DFT results

When the (100) surface of BiNbO4 in C2/c (ending in half a plane of Bi over O) is calculated with r2SCAN, the direction-averaged surface stress (tensile positive) is -1.6 N/m.
When a (110) slab of In2Cr3O8 (indium chromium oxide) in No. 12 (O termination above O and In) is calculated with r2SCAN, the direction-averaged surface stress (tensile positive) is 1.4 N/m.
When the (100) surface of Sr4Ru3O10 in Cmce (ending in O over Sr) is calculated with r2SCAN, the direction-averaged surface stress (tensile positive) is 1.7 N/m.
When a (101) slab of Ca2CuO3 (calcium copper oxide) in No. 71 (Ca termination above O) is calculated with r2SCAN, the direction-averaged surface stress (tensile positive) is -0.8 N/m.
When a (100) slab of AgPdF6 (silver palladium fluoride) in No. 2 (F termination above 2 F) is calculated with r2SCAN, the direction-averaged surface stress (tensile positive) is 0.5 N/m.
When the (100) surface of In2Se in Pnnm (ending in In over Se and In) is calculated with r2SCAN+rVV10, the direction-averaged surface stress (tensile positive) is 0.7 N/m.
We ran r2SCAN on the (100) surface of YZn3 in Pnma (ending in Zn over Zn) and found that its direction-averaged surface stress (tensile positive) is 0.0 N/m.
We ran r2SCAN on a (130) slab of Nb3AlC (niobium aluminum carbide) in No. 63 (Al termination above 3 Nb) and found that its direction-averaged surface stress (tensile positive) is 2.1 N/m.
When a (201) slab of Sc3ZrSb4 (scandium zirconium antimonide) in No. 65 (Sc3ZrSb4 termination above Sc3ZrSb4) is calculated with r2SCAN+rVV10, the direction-averaged surface stress (tensile positive) is 1.6 N/m.
We ran r2SCAN on the intermetallic HoCuAl(10-10) surface in No. 189 (Ho termination above Cu) and found that its direction-averaged surface stress (tensile positive) is 1.0 N/m.
When the (110) surface of cubic perovskite SrNbO3 in Pm-3m (ending in half a plane of O over SrNbO) is calculated with r2SCAN, the direction-averaged surface stress (tensile positive) is 1.4 N/m.
When a (100) slab of ZnTe (zinc telluride) (half a plane of Zn termination above Te) is calculated with r2SCAN+rVV10, the direction-averaged surface stress (tensile positive) is -0.1 N/m.
When a (0001) slab of UFe3B2 (uranium iron boride) in No. 191 (half a plane of Fe termination above UB2) is calculated with r2SCAN, the direction-averaged surface stress (tensile positive) is 2.6 N/m.
When a (001) slab of RbSc3F10 (rubidium scandium fluoride) in No. 51 (half a plane of Sc termination above Rb) is calculated with r2SCAN, the direction-averaged surface stress (tensile positive) is 0.2 N/m.
When a (100) slab of VMo2O6 (vanadium molybdenum oxide) in No. 136 (3 O termination above VMo2) is calculated with r2SCAN, the direction-averaged surface stress (tensile positive) is -0.6 N/m.
We ran r2SCAN on the Co9Si4B2(100) surface in No. 121 (2 Co termination above 2 Si) and found that its direction-averaged surface stress (tensile positive) is 2.1 N/m.